formula, symmetry, system, theory, remark, result, measured
reaction CH3CH(CH3)CH3* → CH3CH(CH2)CH3* + H* on Al-terminated γ-TiAl(110) precovered with 4.4 Al(CH3) per nm², -, simulation cell of 1.37 nm² in the surface plane, harmonic transition-state theory on r2SCAN+rVV10//rev-vdW-DF2, the same calculation in rev-vdW-DF2 missed its lab check on clean surfaces' barriers; the slab's lower magnetic state isn't used, "base-10 logarithm of the forward reaction rate constant in s⁻¹ at 200 °C -6.1; base-10 logarithm of the forward reaction rate constant in s⁻¹ at 300 °C -3.0; base-10 logarithm of the forward reaction rate constant in s⁻¹ at 400 °C -0.8; log10 of the reverse rate coefficient in s⁻¹ per surface site at 300 °C, for unit coverages of the reacting species 5.5; log10 of the reactive sticking coefficient at 300 °C, neglecting site blocking by the layer -16.1", -
the gas-phase ligand exchange HfH3(CH3O) + SiH4 → HfH4 + SiH3OCH3, -, -, transition-state theory with Eckart tunneling on r2SCAN-D4//ωB97X-D3(BJ), "not checked against measurements; in ωB97M-V at 300 °C it's limited by the products' separation, so only an upper bound", log10 of the high-pressure-limit rate constant (cm³ molecule⁻¹ s⁻¹) at 100 °C -29.7; log10 of the high-pressure-limit rate constant (cm³ molecule⁻¹ s⁻¹) at 200 °C -25.3; log10 of the high-pressure-limit rate constant (cm³ molecule⁻¹ s⁻¹) at 300 °C -22.4; log10 of the high-pressure-limit rate constant (cm³ molecule⁻¹ s⁻¹) at 400 °C -20.4, -
wurtzite AlN, P6_3mc, "complex of an interstitial H atom and an O-for-N substitution, spin magnetic moments of 0 and 1 μB in charge states +2 and +1, respectively, metastable in charge state +2", DD-r2SCAN + one-dimensional multiphonon theory with HSE06 coupling, "one charge is never the lowest (negative U); the pair isn't bound at some charges; the carrier changes its orbital on the way; one vibration describes it poorly; from an extrapolated curve; near or past the s-wave limit, so it only shows fast capture; such values missed their lab check badly, and real capture can be far faster", σn(T = 300 K) for direct multiphonon capture of an electron at a defect of charge +2 2e-13 cm², -
near-surface diffusion of Cl away from the bulk in Ni/Si-terminated NiSi(111), -, "axes b < a < c, 1.3 Cl atoms/nm², from its most stable site 2.15 to 4.3 Å deep to that on the surface", RPBE + harmonic transition-state theory on rescaled rev-vdW-DF2 geometries and vibrations, "not checked against measurements; a whole plane shifted sideways, so it may depend on the slab's size; metastable, as a structure with a displaced host atom lies over 1 eV lower; rough, as the saddle is mainly a motion of other atoms; the saddle leads to a state with a displaced host atom; almost no barrier, so only a formal rate", common logarithm of the first-order rate constant (s⁻¹) at 200 °C 12.4; common logarithm of the first-order rate constant (s⁻¹) at 300 °C 12.4; common logarithm of the first-order rate constant (s⁻¹) at 400 °C 12.4, -
periclase (MgO), -, "complex of a Na-for-Mg substitution and a Ga-for-Mg substitution, charge -1, spin 1/2, about C2v symmetry, nucleus: O with 5 Mg at 2.05 to 2.12 Å and 1 Ga at 2.19 Å, 2.19 Å from the atom with the most spin, mean of 2 alike", r2SCAN on HSE06 geometries, this charge is never the stable one, ¹⁷O quadrupole coupling constant -1.16 MHz; Voronoi atomic spin population ρ 0.073 electrons, -
amorphous In-Ga-O with In:Ga = 1:2, -, "11 non-hydroxyl O atoms (those within 4 Å of the defect) at interstitial H (charge +1; as a hydroxyl; nearest metals Ga at 2.3 Å, In at 2.6 Å, In at 2.6 Å, Ga at 2.7 Å and Ga at 2.7 Å)", r2SCAN, "not checked against measurements; a learned potential made the glass; without the cell's charged background, about 0.2 eV higher per unit of positive charge", average initial-state O 1s BE shift vs. the same atoms in the defect-free cell 0.08 eV, -
orthorhombic Hf0.5Zr0.5O2(100) on amorphous SiO2, -, Hf atom (bonded to 6 O at 1.96 to 2.82 Å and 1 H at 1.98 Å; bonded to the added H; 1.3 Å into the orthorhombic Hf0.5Zr0.5O2 from the interface) at an O vacancy with added H (charge +1; 0.4 Å into the orthorhombic Hf0.5Zr0.5O2 from the interface) in a stack, PBEsol ΔSCF on HSE06 geometries, atoms' shifts narrowly missed their lab check; one small model of the interface; the alloy is an ordered stand-in; includes a wider rearrangement of the stack; the frozen core made Hf's shifts 21% too large in test molecules, Hf 4f binding-energy shift relative to the defect-free orthorhombic Hf0.5Zr0.5O2 mean line -0.03 eV; initial-state part of the Hf 4f shift relative to the mean line inside the orthorhombic Hf0.5Zr0.5O2 without the defect -0.10 eV; final-state contribution to the Hf 4f core-level shift relative to the average line inside defect-free orthorhombic Hf0.5Zr0.5O2 0.07 eV, -
amorphous Ga-Zn-O with Ga:Zn = 1:1, -, "O atom (bonded to 2 Ga and 1 Zn; 3.03 Å from the defect) at interstitial H (charge -1; as H on metal; nearest metals Ga at 1.6 Å, Zn at 2.1 Å, Ga at 2.9 Å, Zn at 3.0 Å and Zn at 3.3 Å)", r2SCAN, such values missed their lab check; a learned potential made the glass; usually not the lowest form at this charge, C_Q(¹⁷O) 4.97 MHz; electric-field-gradient (EFG) asymmetry η 0.29, -
the aqueous equilibrium [Fe(H2O)6]³⁺ + C4H13N3 ⇌ [Fe(C4H14N3)(OH)(H2O)3]³⁺ + 2 H2O, -, "ligand, in any protonation state: diethylenetriamine", r2SCAN-D4/SMD//B3LYP-D4 with no outer waters, the same calculation in ωB97M-V/SMD missed its lab check; the method's mean absolute error on like measurements is 10.1 log units, log₁₀ K_bind (25 °C) 28.9, -
W, Im-3m, "(533) surface plane, vicinal to (211), no surface reconstruction", PBEsol, not checked against measurements, WF 4.32 eV, W (Im-3m): work function = 4.5 eV (approximate)
monoclinic HfO2, P2_1/c, "complex of a Sn-for-Hf substitution and a Ba-for-Hf substitution, most favourable atomic arrangement for each defect charge", HSE06, not checked against measurements, "shift of the defect formation energy on -1.5% hydrostatic volume change, q = -2, Fermi level pinned at the valence band maximum 416 meV; shift of the defect formation energy on +1.5% hydrostatic volume change, q = -2, Fermi level pinned at the valence band maximum -422 meV; formation energy at +2% (001) biaxial strain relative to the unstrained crystal, charge state -2, Fermi level at the valence band maximum -766 meV; strain-induced shift in formation energy for charge state q = -2 with EF at the valence band maximum, uniaxial stress along [100], ε = -1% 199 meV; strain-induced shift in formation energy for charge state q = -2 with EF at the valence band maximum, uniaxial stress along [100], ε = +1% -212 meV", -
otherwise bare GaN(11-20), -, "reaction H2O(g) + C2H5* → OH* + C2H6(g) (exchange with a surface group; the molecule's H atom bonds to the surface group's C atom, and the rest of the molecule stays on the surface) at a surface Ga atom, H on an adjacent N, 1.14 nm² surface cell", ωB97M-V//r2SCAN+rVV10, "not checked against measurements; the path ends above the lowest product, and the step's own rise may be far lower", "max(Ej − Ei) over all states i and later states j of the reaction path, including the desorbed state 1.52 eV", -
amorphous Si2N2O, -, "reaction Si-O + CH3OH → Si-OCH3 + H-O of one molecule with one Si-O bond, at one 1.64 Å bond picked as typical, with the attacked Si bonded to 1 O and 3 N, and the leaving O to 2 Si at an angle of 114° to the bond", PBE0-D3(BJ) on r2SCAN+rVV10 geometries, "barely checked against measurements; a learned potential made the glass; other bonds change too; probably about 0.2 eV too low, to judge by coupled cluster on molecules; includes the molecule's move from another atom, where it may react more easily; the attacked bond doesn't fully break; a higher saddle may lie on the way", ΔE‡ relative to the molecule's lowest minimum beside the bond 1.87 eV, -
4H-SiC, P6_3mc, "Ba-for-C substitution, 4H phase, 1×10²⁰ defects/cm³ on C h sites, +2 charge state, spin moment 2 μB each, excluding scattering by free carriers", HSE06 (partly with r2SCAN force constants) + T-matrix and Boltzmann transport, "the same calculation in r2SCAN missed its lab check on dopants that give free carriers; the defect's scattering is probably a little low; leaves out scattering by the defect's spin or reorientation; from a small supercell, whose images affect the defect strongly", average phonon-defect scattering rate at 2 THz due to force-constant changes only 0.38 ns⁻¹; average phonon-defect scattering rate at 3 THz due to force-constant changes only 2.4 ns⁻¹; average phonon-defect scattering rate at 4 THz due to force-constant changes only 11 ns⁻¹; average phonon-defect scattering rate at 6 THz due to force-constant changes only 230 ns⁻¹; average phonon-defect scattering rate at 8 THz due to force-constant changes only 160 ns⁻¹; average phonon-defect scattering rate at 12 THz due to force-constant changes only 170 ns⁻¹, -
hexagonal La2O3, P-3m1, "Al on La's site next to Y on La's site, charge +1, spin 1/2, about C1 symmetry, nucleus: La with 7 O at 2.37 to 2.87 Å, 2.58 Å from the atom with the most spin", r2SCAN on HSE06 geometries, "a lower, rearranged state exists; the isotropic part lacks core polarization", isotropic hyperfine constant a_iso of ¹³⁹La -17.7 MHz; axial component T of the ¹³⁹La A-tensor (A∥ = a_iso + 2T) -1.47 MHz, -
tetragonal (P42/nmc) Hf0.5Zr0.5O2 with Sr on 3.12% of the cation sites and compensating vacancies on 1.56% of the O sites, -, "clamped to the polar phase's (001) plane at +1% biaxial strain, in its own lowest orientation, one quasi-random Zr16Hf15SrO63 cell", HSE06 on r2SCAN+rVV10 geometries, "not checked against measurements; the tetragonal cell is distorted, and is tetragonal only on average", "energy of the highest filled state with respect to the polar Pca2_1 film's, with the anions as the alignment reference 0.01 eV; ΔE_CBM vs polar Pca21 film (anion alignment) 0.39 eV", -
Ir, Fm-3m, "brittle cleavage along a (111) sheet of Rh solutes occupying Ir lattice sites, Rh areal density 3.91 nm⁻², i.e. 1 per 4 in-plane primitive cells, uncharged cell, interlayer spacing 2.22 Å at the cut", r2SCAN, -, cleavage stress σ at an opening of 0.25 Å (unrelaxed) 36.6 GPa; cleavage stress σ at an opening of 0.45 Å (unrelaxed) 41.8 GPa; cleavage stress σ at an opening of 0.65 Å (unrelaxed) 38.3 GPa; cleavage stress σ at an opening of 0.9 Å (unrelaxed) 30.1 GPa; cleavage stress σ at an opening of 1.4 Å (unrelaxed) 15.1 GPa; cleavage stress σ at an opening of 2.2 Å (unrelaxed) 4.34 GPa, -
cubic Sc2O3, Ia-3, "vacancy of Sc, on the Sc site with 6 O neighbours at a mean 2.12 Å, net spin 0 μB at charge +1 and 1 μB at charge 0", DD-r2SCAN, "the spin is unsure; may be a broken-symmetry spin state; the carrier changes its orbital on the way; such barriers missed their lab check, and real ones can be far lower", "nonradiative hole capture barrier in the Marcus approximation, charge state 0 before capture 0.01 eV", -
N2H4* → NH2NH* + H* on Ru(0001) precovered with 2.0 tmm nm⁻², -, "1.02 nm² cell, tmm: trimethylenemethane", RPBE//rev-vdW-DF2, not checked against measurements, ΔE_rxn (species adsorbed separately) -0.76 eV, -
Si2Cl6 adsorbed on Si-terminated IrSi(011) (axes b < a < c) precovered with 2.5 CH2CHCH2 per nm², -, simulation cell of 1.57 nm² in the surface plane, rev-vdW-DF2, this method missed its lab check on clean surfaces, adsorption energy ΔE_ads (exothermic negative) -0.52 eV; ΔΔE_ads vs. clean surface (positive = weaker binding) 0.04 eV, -
θ-Al2O3, -, "oxygen divacancy, charge +1, spin 1/2, on the O site with 3 Al at a mean 1.83 Å and the O site with 3 Al at a mean 1.79 Å, about C1 symmetry, nucleus: Al with 5 O at 1.83 to 1.96 Å, 3.23 Å from the atom with the most spin", r2SCAN on HSE06 geometries, this charge is never the stable one, ²⁷Al nuclear quadrupole coupling constant (NQCC) 6.90 MHz; Voronoi atomic spin population ρ 0.058 electrons, -
"vacancy-compensated Mg-doped Pca2₁ Hf0.5Zr0.5O2, Mg on 6.25% of cation sites and vacancies on 3.12% of O sites", -, "(001) film with εxx = εyy = 0% in the film plane, one Hf15Zr15Mg2O62 SQS supercell, homogeneous reversal, former spacer layers carrying the polarization afterwards and former polar layers acting as spacers", r2SCAN+rVV10, -, "mean anion displacement between the two polarization states, relative to the cations 0.490 Å; effective charge per anion over the polarisation reversal path -1.98 e", -
the aqueous cleavage of the Si-O bond of Si(OH)3-OB(OH)2 (a cluster model of borosilicate glass) by H3PO4 with H3O⁺, -, "3 further explicit waters, etchant at 1 mol/L, its parts already together, associative path", ωB97M-V/C-PCM//B3LYP-D4, this method missed its lab check; the change with temperature is unreliable, common logarithm of the transition-state theory (TST) rate per bond per second with 1 molar pre-associated etchant at 80 °C -0.8; common logarithm of the transition-state theory (TST) rate per bond per second with 1 molar pre-associated etchant at 160 °C -0.6, -
amorphous In-Ga-Zn-O (In:Ga:Zn = 4:1:1), -, "In atom (bonded to 6 O; 2.68 Å from the defect) at interstitial H (charge +1; as a hydroxyl; nearest metals In at 2.5 Å, In at 2.6 Å, In at 2.6 Å, In at 2.7 Å and Ga at 2.8 Å)", r2SCAN, "not checked against measurements; a learned potential made the glass; without the cell's charged background, about 0.2 eV higher per unit of positive charge; with the core hole its sign may differ", "In 1s BE shift (initial state only) vs. mean In BE of the defect-free film -0.06 eV; In 1s binding energy shift without final-state effects, relative to the same atom in the absence of the defect 0.09 eV", -
"GaN (wurtzite), Mg content 12.5% and W content 4.17% of cation sites", -, "no applied stress, one SQS realization with cell contents Ga40Mg6W2N48", r2SCAN+rVV10, not checked against measurements, kt^2 2.6 %, -
amorphous In-Ga-Zn-O (In:Ga:Zn = 3:1:1), -, "O atom (bonded to 3 In and 1 Zn; 2.81 Å from the defect) at an O vacancy (charge 0; the missing O was bonded to 2 In, 1 Ga and 1 Zn; nearest metals Ga at 1.4 Å, In at 2.0 Å, In at 2.2 Å, Zn at 2.6 Å and Ga at 3.2 Å)", r2SCAN, not checked against measurements; a learned potential made the glass; it may ionize in a larger cell; with the core hole its sign may differ, "O 1s BE shift (initial state only) vs. mean O BE of the defect-free film 0.46 eV; O 1s binding energy shift without final-state effects, relative to the same atom in the absence of the defect 0.06 eV", -
c-BN, -, interstitial Si atom, DD-RSH-CAM, the guest may have taken a host atom's site, "r_min(Si–N), charge state q = +1 1.71 Å; r_min(Si–N), charge state q = -1 1.73 Å", -
beta-Ga2O3, C2/m, "Se-for-O substitution, O site with Ga coordination number 4 and average bond distance 2.01 Å, supercell moment 0 μB for charge +6, 1 μB for charge +5", HSE06, "it has rearranged away from the named sites; one charge is never the lowest (negative U); an unsure charge correction; from an extrapolated curve; such barriers missed their lab check, and real ones can be far lower", classical barrier for electron capture at charge state +6 (configuration-coordinate diagram) 0.15 eV; Marcus barrier for conduction-band electron capture by the +6 charge state 0.07 eV, -
the reaction Al(acac)(CH3)* → Al(CH3)* + acac* on Al/Cu-terminated θ-CuAl2(101), -, acac: acetylacetonate, r2SCAN+rVV10//rev-vdW-DF2, this method puts whole depositions too far uphill, ΔE_rxn (species adsorbed separately) 0.76 eV, -
gas-phase oxidative addition NbCp(CO)3 + H2O → NbHCp(OH)(CO)3, -, -, PBE0-D3(BJ)//ωB97X-D3(BJ), the same calculation in ωB97M-V missed its lab check on transition metals' reaction enthalpies, molar reaction enthalpy ΔrH at T = 298 K -52.3 kJ/mol, -
amorphous Ga-Zn-O with Ga:Zn = 1:2, -, "O atom (neighbours Zn at 1.86 Å (which has 4 O), Zn at 1.88 Å (4 O), Zn at 1.91 Å (4 O)), melt-quench model no. 5, without defects, 1 eV smearing, energy calibration from the experimental ZnO peak position", r2SCAN with half a core hole, such values missed their lab check; a learned potential made the glass, "photon energy at which the O K-edge absorption cross section first reaches 0.25 Mb 531.82 eV; E_centroid (O K-edge XAS, 528–548 eV) 538.83 eV; photon energy of the 1st of 4 absorption maxima at the oxygen K edge 536.1 eV; O K-edge XAS peak position (peak 2 of 4) 538.7 eV; O K-edge XAS peak energy E_peak (3rd of 4) 541.9 eV; O K-edge NEXAFS peak position (4th of 4) 546.1 eV", -
dissociative electron attachment to gas-phase NbCl5(PH3) producing NbCl5⁻ and PH3, -, -, CCSD(T)//ωB97X-D3(BJ), not checked against measurements, 0 K thermochemical threshold energy -2.64 eV, -